| Formula | System | Functional | Atomic spin population (Voronoi partitioning) [electrons] |
|---|---|---|---|
| diamond cubic Si | complex formed by substitutional In and a monovacancy (InSi–VSi), charge -1, spin 1, about D3d symmetry, nucleus: Si with 4 Si at 2.35 to 2.36 Å, 3.91 Å from the atom with the most spin, mean of 12 alike | DD-PBE0 on HSE06 geometries | 0.019 |